Task: estimate the r2SCAN+rVV10 result for cubic Br6Cs2MgPu (Fm-3m).
Answer: net magnetization 0.60 Bohr magnetons per atom

Task: estimate the r2SCAN+U result for CrTiO4 (P2/c).
Answer: net magnetization 0.33 Bohr magnetons per atom